Computed values

[HSE06 hybrid DFT] La3CrAl3Ge2 [P-62m], (10-10) surface, 6.2 Å film: calculated band-gap energy = 0.00 eV